Task: estimate the DD-PBE0 on HSE06 geometries result for the complex formed by a Si-for-Zr substitution and an O-site vacancy in monoclinic ZrO2 (charge +1, spin 1/2, on the O site with 3 Zr at a mean 2.09 Å, about C1 symmetry, nucleus: O with 4 Zr at 2.16 to 2.35 Å, 5.96 Å from the atom with the most spin) (remark: this charge is never the stable one).
Answer: Fermi contact hyperfine coupling a_iso of ¹⁷O -18.4 MHz, ¹⁷O dipolar hyperfine coupling T (A∥ = a_iso + 2T) -1.30 MHz, ¹⁷O NQCC -1.16 MHz and site spin magnetisation (Voronoi-cell integration) 0.013 electrons

Task: estimate the DD-PBE0 on HSE06 geometries result for Al on Hf's site next to Ti on Hf's site in monoclinic HfO2 in P21/c (charge 0, spin 1/2, about C1 symmetry, nucleus: O with 3 Hf at 2.02 to 2.16 Å, 2.97 Å from the atom with the most spin) (remark: a lower, rearranged state exists).
Answer: Fermi contact hyperfine coupling a_iso of ¹⁷O -2.92 MHz, ¹⁷O dipolar hyperfine coupling T (A∥ = a_iso + 2T) -3.76 MHz, ¹⁷O NQCC -0.86 MHz and site spin magnetisation (Voronoi-cell integration) 0.020 electrons